Computed values

formula	case	theory	average Bader charge per Mg atom [e]
wurtzite AlN with Mg on 16.7% of the cation sites and Hf on 16.7% of the cation sites	(0001) film at 0% biaxial strain, one quasi-random Al32Mg8Hf8N48 cell	r²SCAN+rVV10	1.70